gas-phase reaction BiHMe2 → BiMe2 + H / a collision-limit estimate on r²SCAN-D4//PBE0-D3(BJ) (remark: not checked against measurements) / log10(k∞,max/s⁻¹) at 200 °C: -10.3 / log10(k∞,max/s⁻¹) at 300 °C: -5.6 / log10(k∞,max/s⁻¹) at 400 °C: -2.4
wurtzite CdSe (P63mc), interstitial W / r²SCAN+rVV10 with HSE06 band edges (remark: a lower state may be missing; an unsure finite-size correction; such peaks were too low in GaN) / emission peak energy for radiative hole capture in charge state +2: 0.64 eV